[r2SCAN+rVV10] α-cristobalite SiO2(101) surface with 4.9 single silanol groups per nm², surface O atom (bonded to H and Si, and to Hf of the adsorbate; level with the adsorbate-free surface's top heavy atom) beside the adsorbed product of the step O-Hf(NEt2)3* → O-HfH(NEt2)2* + EtN=CHMe (earlier: Hf(NEt2)4 binds at O-H and loses NEt2 as HNEt2), coverage 0.61 × 10¹⁴ cm⁻² (remark: the product may have lower forms): bond length O-H = 0.97 Å, bond length O-Si = 1.65 Å, bond length O-Hf (to the adsorbate) = 2.49 Å